Calculated properties

CuInTe2 in #156
functional: DFT (PBE)
cell parameter a: 4.431 Å
lattice parameter c: 7.354 Å
ρ_calc: 5.757 g/cc
avg. NN distance rNN: 2.674 Å
minimum distance between any two atoms: 2.604 Å
experimental value: CuInTe2 (chalcopyrite, I-42d): density 6 g/cm³